{"formula": "tetragonal (P42/nmc) Hf0.5Zr0.5O2 with uncompensated O vacancies on 6.25% of the O sites", "case": "relaxed lattice parameters and positions (zero stress), one Hf16Zr16O60 SQS, no configurational averaging", "xc": "r2SCAN+rVV10", "volume per cation site [Å³]": 32.99}
{"formula": "sphalerite-structure AlN:(Ca,Si) with 12.5 at.% Ca and 12.5 at.% Si relative to all cations", "case": "relaxed lattice parameters and positions (zero stress), one Al36Ca6Si6N48 SQS, no configurational averaging", "xc": "r2SCAN+rVV10", "volume per cation site [Å³]": 21.89}
{"formula": "polar orthorhombic Hf0.5Zr0.5O2 (space group 29) with a cation-site Ge fraction of 6.25%", "case": "ε = -2% (biaxial), (001) film, Hf15Zr15Ge2O64 SQS supercell, uniform P reversal along the tetragonal-mediated path", "xc": "r2SCAN+rVV10", "volume per cation site (at the transition state) [Å³]": 32.57, "computed band gap (at the transition state) [eV]": 4.6}
{"formula": "cation-codoped polar orthorhombic ZrO2 containing Sc (6.25% of cation sites) and Mo (3.12% of cation sites)", "case": "relaxed lattice parameters and positions (zero stress), one Zr29Sc2MoO64 SQS, no configurational averaging", "xc": "r2SCAN+rVV10", "volume per cation site [Å³]": 33.75, "mean polar displacement of the anions from their fluorite sites [Å]": 0.281}
{"formula": "polar Pca2₁ phase of Hf0.5Zr0.5O2 with 3.12 cat.% Ca and compensating vacancies on 1.56% of O sites", "case": "(111) thin film, in-plane biaxial strain -1%, one Zr16Hf15CaO63 quasirandom supercell, homogeneous ferroelectric switching along the Pbcm path in which O²⁻ penetrates the cation planes", "xc": "r2SCAN+rVV10", "volume per cation site (at the transition state) [Å³]": 32.72, "computed band gap (at the transition state) [eV]": 3.7}
{"formula": "In-doped wurtzite GaN with In on 16.7% of cation sites", "case": "(0001) film, biaxial strain ε = +2%, one quasi-random cation arrangement in a Ga40In8N48 cell", "xc": "r2SCAN+rVV10", "volume per cation site [Å³]": 24.55, "c/a ratio": 1.576, "mean internal parameter u": 0.3826, "mean in-plane stress (positive if tensile) [GPa]": 7.6}
{"formula": "P21/c HfO2 with 6.25% of the cations replaced by Al and 6.25% by Ta", "case": "epitaxially strained to the (001) plane of the polar phase at -2% biaxial strain, in its own lowest-energy orientation, single Hf28Al2Ta2O64 SQS", "xc": "r2SCAN+rVV10", "volume per cation site [Å³]": 32.91, "mean in-plane stress (positive if tensile) [GPa]": -7.9}
{"formula": "wurtzite Al0.67Sc0.33N with B on 4.17% of the cation sites", "case": "stress-free, one quasi-random Al30Sc16B2N48 cell, uniform polarization reversal through the layered hexagonal structure", "xc": "r2SCAN+rVV10", "volume per cation site (at the transition state) [Å³]": 21.73, "c/a ratio (at the transition state)": 1.279, "computed band gap (at the transition state) [eV]": 2.1}
{"formula": "Al0.67Sc0.33N in the flat-layer P6_3/mmc-type hexagonal structure (planarity imposed), 16.7% of cation sites occupied by B", "case": "relaxed lattice parameters and positions (zero stress), one Al24Sc16B8N48 SQS, no configurational averaging", "xc": "r2SCAN+rVV10", "volume per cation site [Å³]": 21.67, "c/a ratio": 1.403}
{"formula": "Ge-substituted HfO2 with the tetragonal P42/nmc structure and an Ge cation fraction of 25%", "case": "relaxed lattice parameters and positions (zero stress), one Hf24Ge8O64 SQS, no configurational averaging", "xc": "r2SCAN+rVV10", "remark": "the tetragonal cell is distorted, and is tetragonal only on average", "volume per cation site [Å³]": 32.53}
{"formula": "NaCl-type Ga0.75Sc0.25N with B substituting 2.08% of the cations", "case": "relaxed lattice parameters and positions (zero stress), one Ga35Sc12BN48 SQS, no configurational averaging", "xc": "r2SCAN+rVV10", "volume per cation site [Å³]": 19.77}
{"formula": "polar Pca2₁ phase of HfO2 with 6.25 cat.% B and compensating vacancies on 1.56% of O sites", "case": "zero stress, single Hf30B2O63 SQS cell, homogeneous polarization switching with polar and spacer layers interchanged", "xc": "r2SCAN+rVV10", "remark": "the band's highest image may be no saddle; another path to the same state is lower", "volume per cation site (at the transition state) [Å³]": 35.43, "computed band gap (at the transition state) [eV]": 4.6}
{"formula": "polar Pca2₁ phase of HfO2 with 9.38 cat.% Co and compensating vacancies on 4.69% of O sites", "case": "zero stress, one Hf29Co3O61 SQS supercell, coherent switching path through the t-phase", "xc": "r2SCAN+rVV10", "volume per cation site (at the transition state) [Å³]": 32.87, "computed band gap (at the transition state) [eV]": 1.3}
{"formula": "cation-codoped polar orthorhombic HfO2 containing Gd (12.5% of cation sites) and Nb (12.5% of cation sites)", "case": "zero stress, one Hf24Gd4Nb4O64 SQS supercell, coherent switching path through the t-phase", "xc": "r2SCAN+rVV10", "remark": "4f levels left out", "volume per cation site (at the transition state) [Å³]": 33.97, "computed band gap (at the transition state) [eV]": 3.6}
{"formula": "AlN in the flat-layer P6_3/mmc-type hexagonal structure (planarity imposed), 16.7% of cation sites occupied by B", "case": "in-plane cell vectors of the wurtzite phase's (0001) plane scaled by -3% biaxial strain, one special quasi-random Al40B8N48 cell", "xc": "r2SCAN+rVV10", "volume per cation site [Å³]": 19.52, "c/a ratio": 1.797, "mean in-plane stress (positive if tensile) [GPa]": -27.2}
{"formula": "zincblende AlN with 25% In cation substitution", "case": "relaxed lattice parameters and positions (zero stress), one Al36In12N48 SQS, no configurational averaging", "xc": "r2SCAN+rVV10", "volume per cation site [Å³]": 23.00}
{"formula": "polar orthorhombic (Pca21) Hf0.5Zr0.5O2 with Sc on 6.25% of the cation sites and compensating vacancies on 1.56% of the O sites", "case": "(111) film at +1% biaxial strain, one quasi-random Hf15Zr15Sc2O63 cell", "xc": "r2SCAN+rVV10", "volume per cation site [Å³]": 33.89, "mean polar displacement of the anions from their fluorite sites [Å]": 0.263, "mean in-plane stress (positive if tensile) [GPa]": 3.5}
{"formula": "polar Pca2₁ phase of Hf0.5Zr0.5O2 with 6.25 cat.% La and compensating vacancies on 1.56% of O sites", "case": "(001) thin film, in-plane biaxial strain 0%, one Hf15Zr15La2O63 quasirandom supercell, homogeneous ferroelectric switching along the polar/spacer layer-exchange path", "xc": "r2SCAN+rVV10", "remark": "the band's highest image may be no saddle", "volume per cation site (at the transition state) [Å³]": 34.22, "computed band gap (at the transition state) [eV]": 4.1}
{"formula": "wurtzite GaN with Gd on 16.7% of the cation sites", "case": "(0001) film at +1% biaxial strain, one quasi-random Ga40Gd8N48 cell, uniform polarization reversal through the layered hexagonal structure", "xc": "r2SCAN+rVV10", "remark": "4f levels left out", "volume per cation site (at the transition state) [Å³]": 24.29, "c/a ratio (at the transition state)": 1.529, "computed band gap (at the transition state) [eV]": 1.9}
{"formula": "polar orthorhombic (Pca21) ZrO2 with Ca on 3.12% of the cation sites and compensating vacancies on 1.56% of the O sites", "case": "(111) film at +2% biaxial strain, one quasi-random Zr31CaO63 cell, uniform polarization reversal with the polar and spacer layers swapping roles", "xc": "r2SCAN+rVV10", "volume per cation site (at the transition state) [Å³]": 34.62, "computed band gap (at the transition state) [eV]": 4.2}
{"formula": "polar orthorhombic (Pca21) ZrO2 with Mo on 6.25% of the cation sites and compensating vacancies on 3.12% of the cation sites", "case": "stress-free, one quasi-random Zr29Mo2O64 cell, lowest unconstrained path found for polarization reversal in 32 formula units", "xc": "r2SCAN+rVV10", "volume per cation site (at the transition state) [Å³]": 34.11, "computed band gap (at the transition state) [eV]": 2.5}
{"formula": "tetragonal (P42/nmc) HfO2 with La on 12.5% of the cation sites and compensating vacancies on 3.12% of the O sites, with the dopants clustered on neighbouring sites", "case": "unstrained Hf28La4O62 supercell", "xc": "r2SCAN+rVV10", "remark": "the tetragonal cell is distorted, and is tetragonal only on average", "volume per cation site [Å³]": 34.49}
{"formula": "(Ca, Ge)-codoped w-AlN with Ca on 25% and Ge on 25% of cation sites", "case": "relaxed lattice parameters and positions (zero stress), one Al24Ca12Ge12N48 SQS, no configurational averaging", "xc": "r2SCAN+rVV10", "volume per cation site [Å³]": 24.14, "c/a ratio": 1.581, "mean internal parameter u": 0.3855}
{"formula": "polar orthorhombic HfO2 (space group Pca2₁)", "case": "(111) film, in-plane biaxial strain 0%, best (lowest) unconstrained path found for reversing P in 32 f.u.", "xc": "r2SCAN+rVV10", "volume per cation site (at the transition state) [Å³]": 33.01, "computed band gap (at the transition state) [eV]": 5.0}
{"formula": "wurtzite AlN with Gd on 8.33% of the cation sites", "case": "(0001) film at +3% biaxial strain, one quasi-random Al44Gd4N48 cell", "xc": "r2SCAN+rVV10", "volume per cation site [Å³]": 22.72, "c/a ratio": 1.509, "mean internal parameter u": 0.3937, "mean in-plane stress (positive if tensile) [GPa]": 11.1}
{"formula": "polar orthorhombic ZrO2 (space group 29) with a cation-site Ti fraction of 6.25%", "case": "epitaxially strained to the (111) plane of the polar phase at 0% biaxial strain, in its own lowest-energy orientation, single Zr30Ti2O64 SQS", "xc": "r2SCAN+rVV10", "volume per cation site [Å³]": 33.59, "mean in-plane stress (positive if tensile) [GPa]": -0.3}
{"formula": "polar orthorhombic (Pca21) ZrO2 with Y on 6.25% of the cation sites and Ta on 6.25% of the cation sites", "case": "(001) film at +2% biaxial strain, one quasi-random Zr28Y2Ta2O64 cell, lowest unconstrained path found for polarization reversal in 32 formula units", "xc": "r2SCAN+rVV10", "volume per cation site (at the transition state) [Å³]": 35.27, "computed band gap (at the transition state) [eV]": 4.3}
{"formula": "polar orthorhombic HfO2 (space group 29) with a cation-site Ti fraction of 6.25%", "case": "(001) film, equibiaxial strain -2%, one SQS realization (Hf30Ti2O64), lowest unconstrained path found for polarization switching in 32 f.u.", "xc": "r2SCAN+rVV10", "volume per cation site (at the transition state) [Å³]": 32.03, "computed band gap (at the transition state) [eV]": 3.5}
{"formula": "polar orthorhombic (Pca21) ZrO2 with Ta on 3.12% of the cation sites and N on 1.56% of the anion sites", "case": "zero stress, one Zr31TaO63N SQS supercell, coherent switching path through the t-phase", "xc": "r2SCAN+rVV10", "volume per cation site (at the transition state) [Å³]": 33.92, "computed band gap (at the transition state) [eV]": 4.2}
{"formula": "w-GaN with 41.7% Sc on the cation sublattice, ordered as complete columns parallel to c", "case": "mechanically free, Ga28Sc20N48 cell, lowest of the unconstrained pathways found for reversing the polarization of 48 formula units", "xc": "r2SCAN+rVV10", "volume per cation site (at the transition state) [Å³]": 25.06, "c/a ratio (at the transition state)": 1.506, "computed band gap (at the transition state) [eV]": 2.7}
{"formula": "AlN in the flat-layer P6_3/mmc-type hexagonal structure (planarity imposed), 50% of cation sites occupied by Sc", "case": "in-plane cell vectors of the wurtzite phase's (0001) plane scaled by -1% biaxial strain, one special quasi-random Al24Sc24N48 cell", "xc": "r2SCAN+rVV10", "volume per cation site [Å³]": 21.86, "c/a ratio": 1.342, "mean in-plane stress (positive if tensile) [GPa]": -20.5}
{"formula": "t-HfO2:Fe (P42/nmc) with 12.5% Fe on the cation sublattice and 3.12% charge-compensating V_O on the O sublattice", "case": "relaxed lattice parameters and positions (zero stress), one Hf28Fe4O62 SQS, no configurational averaging", "xc": "r2SCAN+rVV10", "remark": "the tetragonal cell is distorted, and is tetragonal only on average", "volume per cation site [Å³]": 32.64, "net spin moment of the cell (from a start with parallel spins) [μB]": 20}